With HSE06-D3(BJ)//r2SCAN+rVV10, we obtain for the etch step (*Ge)GeBr3 + HCl(g) → *GeH + GeBr3Cl(g) (HCl breaking the last Ge-Ge back bond) on Ge(111) surface with each topmost Ge atom bonded to one H atom (1.25 nm² cell) (remark: r2SCAN+rVV10 missed its lab check on barriers; a barrierless path may exist) an activation energy from the adsorbed state of 2.48 eV, an ETS (relative to separated reactants) of 2.20 eV, an energy barrier for the back reaction from the adsorbed product complex of 1.96 eV and an effective activation energy Ea,eff (largest rise from any state to any subsequent state, desorption included) of 2.48 eV.

With HSE06 + transition-state theory with a kT/h prefactor, we obtain for a regular arsenic-arsenic bond near the interface of Al2O3 with the arsenic-terminated (001) face of GaAs (1.5 Å into the GaAs from interface 2, the lower As-terminated (001) face of GaAs against Al2O3, total charge +1, reaction: among the atoms of As-H-As, a step that breaks As-H, As-As and O-Al and forms As-As, As-Al and O-H) (remark: one path at one site in one model; a more direct path may be much lower; an end point may not be fully relaxed; more than one step, with one saddle converged; not checked against measurements) a log10 of the ZPE-corrected forward rate constant in s⁻¹ at 125 °C of -17.1 and a log10 of the ZPE-corrected forward rate constant in s⁻¹ at 400 °C of -4.6.

Calculations on the reaction Al(N(CH3)2)3* → Al(N(CH3)2)2* + N(CH3)2* on Al-terminated θ-CuAl2(001) precovered with 2.2 hfac per nm² (1.83 nm² cell, hfac: hexafluoroacetylacetonate) with r2SCAN+rVV10//rev-vdW-DF2 (remark: the same calculation in rev-vdW-DF2 missed its lab check on clean surfaces' barriers; the layer has a lower arrangement that the search missed; the surface itself rearranges; the layer rearranges into a higher form than its reference, and a lower one may exist; the search may have missed a lower arrangement of the layer; it binds differently on the clean surface) yield an ETS(covered) − ETS(clean), both relative to the gas phase of 1.75 eV.

With rev-vdW-DF2, we obtain for the reaction IrCp(CO)2* + H* → Ir(CO)2* + CpH* on Ir(100) (remark: this method missed its lab check; an adsorbate's ring lies on the surface, and has nearly left its metal; the path may rise further; only an estimate, as no saddle converged) an energy barrier measured from the isolated adsorbed reactants of 1.13 eV.

With RPBE//rev-vdW-DF2, we obtain for the dissociation of adsorbed CH3CH2I into CH3CHI* and H* on Ru(0001) bearing 1.3 hexafluoroacetylacetonate per nm² (1.59 nm² cell, hfac: hexafluoroacetylacetonate) (remark: any barrier to entering the layer is left out; only an estimate, as no saddle converged; further bonds break past the saddle) an apparent activation energy relative to the gas-phase reactant of 0.42 eV.

With DD-r2SCAN, we obtain for Zn on Ga's site in zinc-blende GaAs [F-43m] (in its lowest form at each charge) an Ω_rel for q = -1 with EF at the valence-band maximum of -0.9 Å^3, a relaxation volume ΔV_rel of the -1 charge state, Fermi energy at the conduction band edge of -19.1 Å^3, a strain derivative of the defect formation energy, dE_f/dε, for biaxial tension in the (001) plane, q = -1, EF at the VBM of 5 meV/% and a ∂E_form/∂ε for [110] uniaxial loading with free lateral relaxation, tensile strain positive, charge -1, Fermi energy at the VBM of 2 meV/%.

With RPBE on rescaled r2SCAN geometries (VASP), we obtain for lanthanum replacing gold at the intrinsic stacking fault on the (111) plane in cubic gold (Au) [Fm-3m, #225] (remark: not checked against measurements) a segregation energy at the site closest to the fault plane (negative = bound) of -0.105 eV.

Calculations on gold on a lattice site in elemental silicon (Si) (charge +1) with PBEsol (partly with r2SCAN force constants) + T-matrix (remark: not checked against measurements; rough, as its electronic state depends on the k-points; the force constants are rough; sensitive to a small gap between the defect's levels) yield a frequency of the lowest phonon-scattering resonance, sharp or broad, determined from scattering phase shifts of 1.1 THz.

Calculations on ruthenium replacing aluminum in sapphire (aluminum(III) oxide) (charge +2, spin 3/2, about C3 symmetry, nucleus: O with 3 Al at 1.91 to 2.08 Å and 1 Ru at 1.96 Å, 1.96 Å from the atom with the most spin, mean of 3 alike) with DD-PBE0 on HSE06 geometries yield a ¹⁷O hyperfine coupling (Axx + Ayy + Azz)/3 of -2.02 MHz, a ¹⁷O dipolar hyperfine coupling T (A∥ = a_iso + 2T) of 2.73 MHz, a nuclear quadrupole coupling constant of ¹⁷O of -3.71 MHz and an atomic spin population (Voronoi partitioning) of 0.065 electrons.

With r2SCAN on HSE06 geometries, we obtain for Cr on Sn's site in rutile SnO2 [P42/mnm] (charge 0, spin 1, about D2h symmetry, nucleus: Cr with 6 O at 1.93 to 1.96 Å, part of the defect and with the most spin) an atomic spin population (Voronoi partitioning) of 2.037 electrons.

With r2SCAN+rVV10 on rev-vdW-DF2 geometries, we obtain for an ordered monolayer of the thiol C11H22S (R-SH → RS* + ½ H2, R = undec-10-enyl) on unmodified aluminum (111) (4.15 molecules per nm², 2 per cell) (remark: not checked against measurements) a bare-substrate work function of 4.15 eV.

With rev-vdW-DF2, we obtain for the dissociation of adsorbed RhH(PF3)4 to adsorbed RhH(PF3)3 and PF3 on the Rh(111) surface with NH preadsorbed at a coverage of 5.7 nm⁻² (1.57 nm² cell) (remark: this method missed its lab check on clean surfaces' barriers; an adsorbed state may be short-lived) a forward activation barrier from the adsorbed reactant of 0.15 eV.